Simulation summary

monoclinic Bi4S3Te3 in Cm (+1.6% (100) biaxial strain) was studied in LDA, where its directional harmonic mean hole mass ⟨1/mh*⟩⁻¹ equals 0.430 m_0.